First-principles data

## atomic Cl adsorbed on bare bixbyite Y2O3(111), θ = 0.52 nm⁻²
HSE06-D3//r2SCAN+rVV10 results
remark: not checked against measurements; the gap nearly closes, so it's sensitive to the cell and method
binding energy to the surface (negative if bound): -2.67 eV
adsorption energy using one-half the total energy of free Cl2 as the zero: -1.35 eV

## CdPt5As (space group P4/mmm), cell and coordinates from the r²SCAN meta-GGA
r2SCAN with spin–orbit coupling + Boltzmann transport with a constant relaxation time results
remark: the same calculation in r2SCAN missed its lab check on Hall coefficients for a constant mean free path
ordinary low-field Hall coefficient RH for B ∥ a at 295 K (negative for electrons): 5.01 ×10⁻¹⁰ m³/C
ordinary Hall coefficient R0 in the low-field limit (T = 295 K, H ∥ c, negative for electrons): 1.10 ×10⁻¹⁰ m³/C
directionally averaged low-field Hall coefficient R0 at T = 295 K: 3.71 ×10⁻¹⁰ m³/C

## CuAu-ordered GaAlAs2 (space group P-4m2), Sb on Al's site, an ordered alloy, with the pure elements as reservoirs
HSE06 results
remark: not checked against measurements
defect formation energy with EF halfway between the VBM and CBM: 2.88 eV
stable charge state q at midgap EF: 2 e
formation energy at the VBM for charge state +2: 1.03 eV
formation energy at the VBM for charge state +1: 1.97 eV
formation energy at the VBM for charge state 0: 3.29 eV

## process Ti(SiH3)Cl3(g) + e⁻ → Ti(SiH3)Cl2⁺(g, rearranged) + Cl(g) + 2e⁻
r2SCAN-D4//ωB97X-D3(BJ) results
remark: not checked against measurements
thermochemical reaction threshold ΔE(0 K): 12.42 eV

## wurtzite aluminium nitride, Si_N
DD-RSH-CAM results
remark: an unsure finite-size correction; this method missed its lab check
charge-state transition level (+5/+2) referenced to the VBM: 2.07 eV
charge-state transition level (+5/+2) under the CBM: 4.33 eV

## pseudomorphic Ag on Al(111), 3 monolayers
r2SCAN+rVV10 results
workfunction: 4.64 eV
nearest-neighbour distance between first-layer atoms and substrate Al atoms: 2.78 angstrom
magnitude of the topmost atomic layer's Hirshfeld magnetic moment per atom (spin only): 0.00 μ_B
d-band center of the top layer relative to the Fermi level: -4.44 eV

## Si–O bond-breaking reaction in the etching of SiO2 by aqueous HF2⁻ with NH4⁺, modeled by the Si(OH)2F-OSi(OH)3 cluster, 1 M pre-complexed etchant, +3 explicit H2O, associative route
ωB97M-V/SMD//B3LYP-D4 results
remark: this method missed its lab check; in ωB97M-V/SMD it lies below a neighboring minimum, so is no barrier from that side
Gibbs free energy change from the isolated reactants to the second transition state (involving 2 H transfers) at 25 °C: 39.0 kJ/mol

## Ru(chd)(CO)2 adsorbed on Al-terminated RuAl(100), chd: 1,3-cyclohexadiene
RPBE//rev-vdW-DF2 results
remark: the same calculation in rev-vdW-DF2 missed its lab check
ΔEf [Ru(s), CH4(g), H2O(g), H2(g) reference]: 9.74 eV

## the gas-phase reaction SiEtCl3 → SiHCl3 + C2H4
ωB97M(2)//PBE0-D3(BJ) results
remark: not checked against measurements
reaction enthalpy ΔHr at T = 298 K: 150.2 kJ/mol

## copper dialuminide (CuAl2) (space group I4/mcm), no deviation from stoichiometry
PBEsol + transition-state theory with r2SCAN vibrations results
remark: the same calculation in r2SCAN missed its lab check on diffusion in compounds; a lower path may exist
in-plane (basal) diffusion activation energy Q at 300 °C for net transport of entire formula units (not tracer diffusion): 2.25 eV
common logarithm of the basal-plane net-transport diffusivity (not the tracer value) of whole formula units in cm²/s at 100 °C: -30.0
common logarithm of the basal-plane net-transport diffusivity (not the tracer value) of whole formula units in cm²/s at 300 °C: -19.3
common logarithm of the basal-plane net-transport diffusivity (not the tracer value) of whole formula units in cm²/s at 400 °C: -16.4

## tetragonal (P42/nmc) Hf0.25Zr0.75O2:Y with Y at a cation-site fraction of 12.5% and compensating V_O at an O-site fraction of 3.12%, zero stress, one Zr21Hf7Y4O62 special quasirandom structure (SQS)
r2SCAN+rVV10 results
remark: the tetragonal cell is distorted, and is tetragonal only on average
ρ: 6.935 g/cm3
effective polar phonon frequency: 246 cm-1

## Co at the (11-24)[1-100] symmetric tilt grain boundary in hcp Ru, substituting for Ru, 1.55 solute atoms per nm²
LDA + Landauer transport results
remark: the same calculation in r2SCAN missed its lab check on pure metals' clean boundaries; what a magnetic solute adds depends strongly on the functional; the functionals differ on the solute's moment; may not be converged; its magnetic state is unsure
RA_↑: 1.45 fΩ m²
spin-down specific resistance: 1.45 fΩ m²

## the Σ3 (7 7 -11)/(-5 -5 13)[1-10] asymmetric tilt grain boundary in fcc Ir
PBEsol results
remark: not checked against measurements
separation work: 5.00 J m-2

## the aqueous cleavage of the Ge-Ge bond of GeH2(GeH3)-GeH3 (a cluster model of germanium) by OH⁻ with N(CH3)4⁺, 3 further explicit waters, etchant at 1 mol/L, its parts already together, direct path with no adduct
r2SCAN-D4/SMD//B3LYP-D4 results
remark: this method missed its lab check
free energy of the pre-reaction complex with respect to the isolated reactants at 25 °C: 23.7 kJ/mol
ΔG(separated reactants → intermediate) at 25 °C, with the bond cleaved and a new substituent on the central atom: 81.0 kJ/mol
G_rel of the 2nd TS (H transfer, 25 °C, reference: reactants at infinite separation): 89.3 kJ/mol
relative Gibbs energy of the post-reaction complex (25 °C, separated reactants as zero): 34.2 kJ/mol

## 3C-carborundum, Nb_Si, q = +1
PBEsol results
remark: from a small supercell, whose images affect the defect strongly
Nb–C distance to the 4 nearest C neighbors: 2.02 angstrom
Nb–C bond-stretching force constant (4 nearest C neighbours): 15.2 eV/Å²

## SiF3-OSi(OH)3 cluster model of SiO2 at the second transition state of HF-mediated Si–O bond hydrolysis in water, 3 further explicit waters, etchant at 1 mol/L, associative path; at this point: 2 H transfers
ωB97M-V/SMD//B3LYP-D4 results
bond order (Wiberg) of the Si–O linkage to the departing fragment: 0.67
net atomic charge of the silicon centre from intrinsic atomic orbitals: 2.02 e
leaving-oxygen IAO charge: -1.02 e

## gas-phase silylation Rh(hfac)(CO)2 + SiH4 → Rh(SiH3)(CO)2 + Hhfac, Hhfac: hexafluoroacetylacetone (enol), hfac: hexafluoroacetylacetonate
r2SCAN-D4//ωB97X-D3(BJ) results
remark: not checked against measurements
enthalpy change of the reaction at 298 K: 123.5 kJ/mol

## β-Si3N4(0001) with 6.0 NH2 and 6.0 NH per nm², surface N atom (bonded to 2 H and Si, and to Ga of the adsorbate; donating an H bond to N; level with the adsorbate-free surface's top heavy atom) beside the adsorbed product of the step N-GaEt2* + NH3 → N-GaEt(NH2)* + C2H6 (earlier: GaEt3 binds at N-H and loses Et as C2H6), coverage 0.67 per nm²
r2SCAN on r2SCAN+rVV10 geometries results
remark: the product may have lower forms
Q_Bader of N (ground state): -1.61 e
N Bader charge (core-hole state, incl. hole charge): -1.44 e

## amorphous HfO2 surface with OH at an areal density of 6.7 nm⁻², C atom (bonded to 3 H and O) of intact adsorbed SiMe3(OMe), θ = 0.84 nm⁻²
PBEsol ΔSCF on r2SCAN+rVV10 geometries results
remark: its lab check passed, but had no case like this; one small patch, and a learned potential made the glass
C 1s XPS binding energy referred to the vacuum level of the surface before adsorption and calibrated to a single measured peak: 291.00 eV

## a-InGaZnO4 at a low density of 5.53 g/cm³, O vacancy (charge +1; the missing O was bonded to 3 In; nearest metals In at 2.1 Å, In at 2.3 Å, In at 2.4 Å, Ga at 3.6 Å and Zn at 3.7 Å)
HSE06 on r2SCAN geometries results
remark: not checked against measurements; a learned potential made the glass; this form is never the stable one in HSE06
overall ESR hyperfine broadening from In, Ga and H nuclei (standard deviation σ): 562.1 mT
residual In, Ga and H hyperfine-induced ESR width without the dominant nucleus (SD of the full spectrum about its centre): 28.3 mT
spin-density participation ratio normalised to a cell of about 170 atoms: 0.032

## AlAu (space group P21/m), stoichiometric, monoclinic cell with β = 92°
PBEsol + transition-state theory with r2SCAN vibrations results
remark: the same calculation in r2SCAN missed its lab check on diffusion in compounds; a lower path may exist
Arrhenius activation energy at 300 °C of the net-transport (not tracer) diffusivity of whole formula units (across (100)): 2.24 eV
log10 of the net-transport (not tracer) diffusivity of whole formula units in cm²/s at 100 °C (across (100)): -30.7
log10 of the net-transport (not tracer) diffusivity of whole formula units in cm²/s at 300 °C (across (100)): -20.2
log10 of the net-transport (not tracer) diffusivity of whole formula units in cm²/s at 400 °C (across (100)): -17.2

## Rb–Te pair (neutral atoms, isolated), lowest state found, impact parameter b = 0, vs. Ecm
scalar-relativistic CCSD(T) results
remark: not checked against measurements
minimum interatomic separation R_min in a collision at 1 eV: 2.317 angstrom
minimum interatomic separation R_min in a collision at 3 eV: 2.167 angstrom
minimum interatomic separation R_min in a collision at 10 eV: 1.889 angstrom
minimum interatomic separation R_min in a collision at 30 eV: 1.576 angstrom
minimum interatomic separation R_min in a collision at 100 eV: 1.241 angstrom
minimum interatomic separation R_min in a collision at 300 eV: 0.952 angstrom

## gas-phase reaction Ir(EtCp)(CO)2 → Ir(EtCp)(CO) + CO
a collision-limit estimate on PBE0-D3(BJ) with Lindemann falloff results
remark: not checked against measurements; a ground state's spin is unsure; the products need a change of spin
upper-limit log10 k (k in s⁻¹) at 300 °C with 100 Pa of N2 as bath gas: -8.2

## amorphous In-Zn oxide (In:Zn = 1:1), Zn atom (bonded to 4 O; 2.58 Å from the defect) at an O vacancy holding two H (charge +2; as one H on metal and a hydroxyl; the missing O was bonded to 4 In; nearest metals In at 2.0 Å, In at 2.1 Å, In at 2.4 Å, In at 2.6 Å and In at 3.5 Å)
HSE06 on r2SCAN geometries results
remark: such values missed their lab check; a learned potential made the glass
⁶⁷Zn quadrupole coupling constant (C_Q): -22.9 MHz